formula & space group & case & theory & result \\
\hline
rhombohedral ZrTe$_2$ & No. 166 & -0.5% biaxial strain in the (0001) plane & BEEF-vdW & density of states within about 0.2 eV of the Fermi level 0.308 states/eV per atom; mean Fermi velocity 4.469 10⁵ m/s; energy relative to the unstrained cell 0.412 meV/atom; mean in-plane stress, positive in tension -0.290 GPa \\
tetragonal RuNb$_5$ & No. 123 & +1.6% uniaxial strain along [100] & DFT (PBEsol) & density of states within about 0.2 eV of the Fermi level 0.771 states/eV per atom; energy relative to the unstrained cell 2.614 meV/atom; uniaxial stress, positive in tension 2.906 GPa \\